First-principles data

PET-MAD-S 1.6 (machine-learned potential) gives In2CH2 (space group P-3m1) a volume of 17.5 Å³ per atom.

WC gives tetragonal MnN ((001)-plane biaxial strain: +1.6%) a density of states within about 0.4 eV of the Fermi level of 0.431 states/eV per atom and a largest spin moment on one atom of 3.121 μB. Experiment gives unstrained MnN (θ, tetragonally distorted rocksalt, I4/mmm) an ordered moment of 3.3 μB (for Mn, 298 K, neutron powder diffraction).

HSEsol gives Al2 Ru3 Ti1 (space group Cmmm) a volume of 13.2 Å³ per atom.

GGA-PBEsol gives Ag2 Mn1 S4 Sn1 (space group I-42m) a calculated band gap of 0.19 eV. In the lab, Ag2 Mn1 S4 Sn1 (monoclinic) shows a band gap of 2.0 eV.

r²SCAN predicts that In1 Ni1 Sn1 (space group P4/nmm) has a resistivity at 300 K of 16.1 μΩ cm.

GGA-PBEsol gives Se3 Y2 (space group P21/m) (keeping the Bi2Se3 lattice) a mean distance to the nearest neighbour of 2.807 Å and a mean distance from the Y site to its 6 nearest neighbours of 2.886 Å.

LAK gives Al1 Ba2 O6 W1 (space group Fm-3m) a volume of 12.8 Å³ per atom.

r²SCAN gives ordered Cd2PbSe2.5Te0.5 (space group P3m1) (pressurized to 0.5 GPa) (remark: without LO-TO splitting) a highest zone-center phonon frequency of 191 cm⁻¹.

OFR2 gives In1 Ir2 Si1 Sr2 (space group P4mm) a density of states within about 0.4 eV of the Fermi level of 0.460 states/eV per atom.

HSE predicts that LaPdMnGe2 (space group I-4m2) (-1% biaxial strain in the (110) plane) has a volume of 19.5 Å³ per atom.

evGW0@r2SCAN gives Al1 Cd1 Sb1 Se1 (space group R3m) ((0001)-plane biaxial strain: -2%) a calculated band gap of 1.49 eV.

PET-OMat-S (machine-learned potential) gives AlZn3 (space group R-3m) (+3% biaxial strain in the (0001) plane, other dimensions held) a lowest optical phonon at the zone centre (negative if imaginary) of 74.35 cm⁻¹.

HSEsol predicts that C1 Si5 Y8 (space group I-4) ((001)-plane biaxial strain: -1.2%) has a density of states within about 0.4 eV of the Fermi level of 0.265 states/eV per atom, an energy relative to the unstrained cell of 4.211 meV/atom and a mean in-plane stress, positive in tension of -2.556 GPa.

r²SCAN predicts that C1 Ge5 Si6 (space group C2) has a mean distance from Ge to its 4 nearest neighbours of 2.389 Å.

r²SCAN gives Hf2TiRu3Fe3Si3 (space group Imm2) (remark: doubtful) a mean electron effective mass of 1.07 electron masses.

HSE gives ordered Cd0.75Mg0.25S0.5Te0.5 (space group P3m1) (pressurized to 6 GPa) a calculated band gap of 1.05 eV.